Simulation summary

Crystal & Case & Method & Remark & Broken backbonds per supercell \\
\hline
initially bare AlN(10-10), after replacing 2.2 N per nm² by 3 Br each & 0.93 nm² cell & r2SCAN+rVV10 & - & 0.0 \\
restructured bare (010) surface of β-Ga$_2$O$_3$ following adsorption of 10.2 molecules of HCl per square nanometer & 1.37 nm² cell & r2SCAN+rVV10 & a rebuilt layer, which a real surface needn't reach & 10 \\
initially clean Mo(110) after adsorption of 1.2 S atoms per nm² & 0.84 nm² cell & r2SCAN+rVV10 & - & 0.0 \\
hydroxylated (0001) surface of wurtzite ZnO with 5.6 nm⁻² bridging OH, after F-for-OH exchange of 3.7 nm⁻² & 1.08 nm² cell & r2SCAN+rVV10 & the polar slab has an unscreened field & 0.0 \\
HCl/In$_2$O$_3$(111) (bixbyite phase, coverage 1.7 nm⁻², clean starting surface) & 1.78 nm² cell & r2SCAN+rVV10 & - & 0.0 \\
α-quartz SiO$_2$(0001) terminated by 9.7 geminal silanols per nm², after OH → F exchange of 6.3 per nm² & 1.44 nm² cell & r2SCAN+rVV10 & - & 0.0 \\
a rearranged form of fluorinated monoclinic HfO2(-111), with F, after replacing 0.8 O per nm² by 2 F each & 1.31 nm² cell & r2SCAN+rVV10 & a rebuilt layer, which a real surface needn't reach & 1 \\
Si(111):H, one H on each top Si atom, after substituting Cl for 0.9 H per nm² & 1.15 nm² cell & r2SCAN+rVV10 & - & 0.0 \\
initially bare amorphous Al2O3, after adsorbing 9.9 HCl per nm² & 1.11 nm² cell & r2SCAN+rVV10 & a rebuilt layer, which a real surface needn't reach; one patch of a glass that a learned potential made & 16 \\
initially bare GaAs(110), after adsorbing 4.4 HF per nm² & 1.35 nm² cell & r2SCAN+rVV10 & - & 0.0 \\
fluorinated (110) face of rutile-phase SnO$_2$ carrying 4.7 terminal and 4.7 bridging fluorine atoms per square nanometer, after exchange of 1.6 oxygen atoms per square nanometer for 2 F apiece & 1.29 nm² cell & r2SCAN+rVV10 & a rebuilt layer, which a real surface needn't reach; sensitive to the slab's thickness & 1 \\
initially bare TiN(100), after replacing 1.4 N per nm² by O & 0.71 nm² cell & r2SCAN+rVV10 & - & 0.0 \\
initially clean Cu(100) after adsorption of 7.9 N atoms per nm² & 1.01 nm² cell & r2SCAN+rVV10 & - & 0.0 \\
a rearranged form of amorphous InGaZnO4 with OH, after replacing 6.9 OH per nm² by Br & 1.16 nm² cell & r2SCAN+rVV10 & a rebuilt layer, which a real surface needn't reach; one patch of a glass that a learned potential made & 5 \\
surface formed by adsorbing HBr on bare InP(110) at an areal density of 2.0 nm⁻² & 1.47 nm² cell & r2SCAN+rVV10 & - & 0.0 \\
surface formed by adsorbing HCl on bare MgO(100) at an areal density of 0.7 nm⁻² & 1.41 nm² cell & r2SCAN+rVV10 & - & 0.0 \\